Computed values

Compound & System & Functional & Remark & +2/+1 CTL referenced to the VBM of amorphous InGaZnO₄ [eV] & +1/0 CTL referenced to the VBM of amorphous InGaZnO₄ [eV] \\
\hline
O-site N near the a-SiO₂/a-InGaZnO₄ interface & 3.0 Å deep in a-InGaZnO₄, measured from interface 1 & r2SCAN & one site in one model; a metastable level in HSE06; the glass itself may hold the carrier; includes a wider rearrangement of the stack; its depth differs with its charge; the same calculation in HSE06 missed its lab check & 0.35 & 1.41 \\